{"formula": "rocksalt plutonium antimonide", "case": "(001) facet, 12.3 Å film", "xc": "BLYP", "workfunction [eV]": 3.90}
{"formula": "Cu2AgY3", "sg": "P4/mmm, no. 123", "case": "(110) facet, 9.8 Å film", "xc": "N12", "workfunction [eV]": 2.98}
{"formula": "BiZnCu", "sg": "F-43m, no. 216", "case": "(110) facet, 6.6 Å film", "xc": "DFT-r2SCAN", "workfunction [eV]": 4.39}
{"formula": "Ta2PtS2Se4", "case": "phosphorus dopant on a selenium site (P(Se)) (3-fold site) in a sheet, 25% P", "xc": "DFT-r2SCAN", "remark": "doubtful", "workfunction [eV]": 5.69}
{"formula": "SnPb4Se2Te3", "sg": "C2/m, no. 12", "case": "(010) facet, 6.7 Å film", "xc": "DFT-HSE06", "remark": "doubtful", "workfunction [eV]": 4.13}
{"formula": "GaRuV", "sg": "I4mm, no. 107", "case": "(100) facet, 10.5 Å film", "xc": "DFT-r2SCAN", "workfunction [eV]": 4.19}
{"formula": "Ag2AlTe3", "sg": "Cc", "case": "(010) surface, 13.3 Å film", "xc": "DFT-PBEsol", "workfunction [eV]": 5.34}
{"formula": "Pd2MgSr", "sg": "R-3m, no. 166", "case": "(11-20) facet, 9.0 Å film", "xc": "HSE03", "workfunction [eV]": 3.34}
{"formula": "copper(II) orthovanadate", "case": "film, in (001) orientation,, about 12 Å thick, with S for the outermost O", "xc": "DFT-PBEsol", "workfunction [eV]": 5.71}
{"formula": "V2RhPt3", "sg": "Pmm2", "case": "(110) surface, 8.7 Å film", "xc": "r2SCAN+SOC", "workfunction [eV]": 5.07}
{"formula": "GaNi7As2", "sg": "I4/mmm, no. 139", "case": "(100) facet, 5.4 Å film", "xc": "BEEF-vdW", "remark": "doubtful: the cells may differ in a second way, such as a distortion that only some of them made, so their differences needn't come from the stated change", "workfunction [eV]": 4.71}
{"formula": "AuBa2Se", "sg": "Pmmn, no. 59", "case": "(100) facet, 9.1 Å film", "xc": "SOGGA", "workfunction [eV]": 2.42}
{"formula": "Zn2AgPt2", "sg": "P4/mbm, no. 127", "case": "(100) facet, 11.0 Å film", "xc": "SCAN+rVV10", "remark": "doubtful: the k-mesh, or the interpolation on it, may be too coarse", "workfunction [eV]": 4.85}
{"formula": "IrGeSe", "case": "(001) film, about 14 Å thick (on the ordered crystal's own axes), with Te for the outermost Se", "xc": "N12", "workfunction [eV]": 4.26}
{"formula": "TiLaSb2", "sg": "P4/nmm, no. 129", "case": "(100) facet, 12.7 Å film", "xc": "DFT-PBEsol", "workfunction [eV]": 3.73}
{"formula": "ReB2-type ruthenium diboride", "case": "(11-20) facet, 8.7 Å film", "xc": "DFT-r2SCAN", "workfunction [eV]": 5.18}
{"formula": "VCaGe3", "sg": "P63/mmc, no. 194", "case": "(10-10) facet, 21.3 Å film", "xc": "HISS", "workfunction [eV]": 4.06}
{"formula": "VTiGe", "sg": "I4/mmm, no. 139", "case": "(001) facet, 13.8 Å film", "xc": "DFT (LDA)", "workfunction [eV]": 3.79}
{"formula": "perovskite rubidium copper trifluoride", "sg": "I4/mcm, no. 140", "case": "(100) facet, 8.8 Å film", "xc": "r2SCAN+SOC", "workfunction [eV]": 6.03}
{"formula": "ScWO4", "sg": "Cmmm", "case": "(010) surface, 6.9 Å film", "xc": "MS-PBEl", "workfunction [eV]": 4.26}
{"formula": "InGaBi2", "case": "(110) film, about 13 Å thick (on the ordered crystal's own axes), with As for the outermost Bi", "xc": "WC", "workfunction [eV]": 4.18}
{"formula": "Ta3GeSi5", "sg": "C2", "case": "(001) surface, 6.6 Å film", "xc": "DFT-PBEsol", "workfunction [eV]": 4.29}
{"formula": "Ni2B", "sg": "Fm-3m", "case": "(311) surface, 8.7 Å film", "xc": "DFT-r2SCAN", "workfunction [eV]": 4.51}
{"formula": "NiFe", "case": "(110) film, about 9 Å thick ({100} on the underlying cubic axes), with Co for the outermost Fe", "xc": "DFT-PBEsol", "workfunction [eV]": 4.71}